LDA gives a neutral Sn-on-Zn antisite in ZnGa2SnN4 [I-4] (40-atom cell, from the pure elements) (remark: doubtful: it includes the strain energy of another functional's geometry) a formation energy of 3.02 eV.
SCAN+rVV10 predicts that a neutral Tl interstitial in NaTl2MnCl6 [I4/m] (30-atom cell, from the pure elements) (remark: doubtful: it includes the strain energy of another functional's geometry) has a formation energy of -0.35 eV.
r²SCAN+SOC gives neutral V_Hf (site 1 of 2) in hafnium zirconium niobium nitride (Hf3ZrNb2N6) [P-6m2, no. 187] (supercell size: 48 atoms, reference: pure elements) a formation energy of 2.32 eV.
PET-OMAD-S (machine-learned potential) predicts that neutral P_As in In3PAsSb [P-4m2, no. 115] (supercell size: 24 atoms, reference: pure elements) has a formation energy of 0.05 eV.
LDA gives a neutral I vacancy (site 1 of 6) in InAlI4 [P21/m] (24-atom cell, from the pure elements) (remark: doubtful: it includes the strain energy of another functional's geometry) a formation energy of 2.94 eV.
r2SCAN predicts that neutral V_Sn in a sheet of SnPtS2Se2 (supercell size: 36 atoms, reference: pure elements) has a formation energy of 3.55 eV.
HSE06 predicts that neutral C_i in Nb-Mo compound NbMo8 [I4/mmm, no. 139] (supercell size: 27 atoms, chemical potential limit: Nb-rich) (remark: doubtful: it includes the strain energy of another functional's geometry) has a formation energy of 0.89 eV.
r2SCAN predicts that neutral P_As (site 4 of 4) in In3Al3P2As4 [P3m1, no. 156] (supercell size: 48 atoms, reference: pure elements) has a formation energy of -0.14 eV.